| formula | symmetry | functional | remark | result |
|---|---|---|---|---|
| tetragonal Sn3Pd4YSr2 | No. 115 | r²SCAN | - | elastic constant (C44) 7.8 GPa |
| Pt2ZnGa4 | R-3m | r²SCAN | - | elastic constant (C14) -2.4 GPa |
| monoclinic Co3TeO8 | No. 12 | r2SCAN+U+rVV10 | - | elastic constant (C46) 4.7 GPa |
| tetragonal IrTiSr | No. 129 | r²SCAN | elastically unstable | elastic constant (C11) 60.5 GPa; elastic constant (C12) 79.0 GPa; elastic constant (C13) 24.4 GPa; elastic constant (C33) 16.7 GPa; elastic constant (C44) 18.2 GPa; elastic constant (C66) 30.9 GPa |
| monoclinic GaZn3Mg | No. 11 | r²SCAN | - | elastic constant (C55) 9.0 GPa; elastic constant (C25) -10.8 GPa |
| orthorhombic Rh6YSrB4 | No. 47 | r²SCAN | - | elastic constant (C11) 370 GPa; elastic constant (C12) 131 GPa; elastic constant (C13) 129 GPa |
| Fe5IrSi2 | P-4m2 | r²SCAN | - | elastic constant (C66) 20.2 GPa |
| tetragonal Co2MoTi3 | No. 123 | r²SCAN | - | elastic constant (C44) 50.7 GPa |
| La2Au3Ga4Al | P-4m2 | r²SCAN | - | elastic constant (C44) 26.8 GPa |
| rhombohedral ZnAu4Sc2Y | No. 166 | r²SCAN | - | elastic constant (C44) 3.7 GPa; elastic constant (C14) -1.8 GPa |
| triclinic Nb9Te8 | No. 1 | r²SCAN | - | elastic constant (C56) -1.6 GPa |
| orthorhombic Ir5Ca2Si4 | No. 69 | r²SCAN | - | elastic constant (C66) 58.2 GPa |
| monoclinic Cu3TeS | No. 11 | r2SCAN+rVV10 | - | elastic constant (C44) 6.5 GPa; elastic constant (C35) -8.1 GPa |
| rhombohedral Ir3CoCa2 | No. 166 | r²SCAN | - | elastic constant (C44) 53.5 GPa; elastic constant (C14) 16.1 GPa |
| Sr2CaPd3Sb4 | P-4m2 | r2SCAN+rVV10 | - | elastic constant (C44) 22.5 GPa |
| tetragonal IrNi3Sr2Ge4 | No. 115 | r²SCAN | - | elastic constant (C12) 34.7 GPa; elastic constant (C66) 33.1 GPa |